Computed values

According to r2SCAN+rVV10 with HSE06 band edges, an As-on-Se substitution in rhombohedral bismuth selenide [R3̄m, rhombohedral] (Wyckoff position 6c, coordinated by 3 Bi at an average distance of 2.85 Å, most favourable growth conditions, Δμ_As = 0 eV and Δμ_Se = -0.67 eV relative to the elemental phases) (remark: an unsure finite-size correction; not checked against measurements) has a defect formation energy at the valence band maximum (q = +5) of 0.23 eV.